Calculated properties

Within DD-RSH-CAM, interstitial P in 2H-WSe2 (space group P63/mmc) (remark: a lower state may be missing; this method missed its lab check) is found to have a transition level above valence band (0/-1) of 0.41 eV and a transition level below conduction band (0/-1) of 1.10 eV.
Within DD-RSH-CAM, Mo on Al's site in α-Al2O3 (space group R-3c) (remark: less sure for a partly filled d or f shell; a charge may not be stable; an unsure finite-size correction; the host's gap may be too wide) is found to have a transition level above valence band (-3/-5) of 9.77 eV and a transition level below conduction band (-3/-5) of 0.21 eV.
A V_O-H_i pair in hexagonal lanthana (minimum-energy configuration at every charge state) was studied in hybrid DFT (HSE06) (remark: the spin is unsure; not checked against measurements), where its transition level above valence band (-2/-3) equals 4.99 eV.
Within r²SCAN+rVV10, substitutional Mo on the S site in freestanding 2H-WS2 monolayer (remark: such values missed their lab check) is found to have a transition level above valence band (+1/0) of 0.31 eV, a transition level below conduction band (+1/0) of 1.67 eV, a transition level relative to the vacuum level (+1/0) of -5.64 eV, a transition level above valence band (0/-1) of 1.52 eV, a transition level below conduction band (0/-1) of 0.45 eV and a transition level relative to the vacuum level (0/-1) of -4.43 eV.